DFT results

r²SCAN predicts that Ca6AlSi2 (space group Pnma) has a calculated electronic band gap of 0.3 eV.
HSE gives Sr2Ru3O8 (space group C2/m) a calculated electronic band gap of 2.0 eV.
HSE predicts that tetragonal LuUO<sub>4</sub> (lutetium uranium oxide) (space group P4/mmm) has a calculated electronic band gap of 2.5 eV.
HSE predicts that tetragonal SrCu<sub>2</sub>O<sub>2</sub> (strontium copper oxide) (space group I4<sub>1</sub>/amd) has a calculated electronic band gap of 3.2 eV. In the lab, SrCu2O2 (I41/amd) shows a band gap of 3.3 eV (298 K).